Simulation summary

| Formula | Symmetry | Case | Method | Result |
|---|---|---|---|---|
| Ca2NF | R-3m | - | DFT (r2SCAN) | volume per atom 15.3 Å^3/atom |
| BeMgS2(102) surface | I-42d | - | DFT (r2SCAN) | ionization potential (IP) 6.67 eV |
| CuAlTe2 | I-42d | (101) surface | r2SCAN+rVV10 | surface energy γ 0.56 J/m² |
| FeMn3Si4(11-23) surface | R3 | - | DFT (r2SCAN) | surface energy γ 1.90 J/m² |
| Ti9O2N4(11-26) surface | P-3c1 | - | DFT (r2SCAN) | surface energy γ 2.30 J/m² |
| Y3C2 | P-3m1 | - | r2SCAN with the coupling to phonons | linear specific heat coefficient at the r2SCAN level 4.44 mJ/(mol K²) |
| HfSe2S | P21/m | - | DD-RSH-CAM | bandgap calculated with the DD-RSH-CAM functional 0.81 eV |
| Sn4FeMn | I422 | - | DFT (r2SCAN) | magnetic moment 0.00 μB/atom |